r2SCAN meta-GGA predicts that Si on C's site near the interface of nitrided SiO2 on 4H-SiC(11-20) (2.1 Å into the 4H-SiC from interface 2, at a site bonded to 4 Si) (remark: one site in one model; shallow levels aren't counted) has a stable charge state q for all Fermi levels in the 4H-SiC gap of 0.00 e.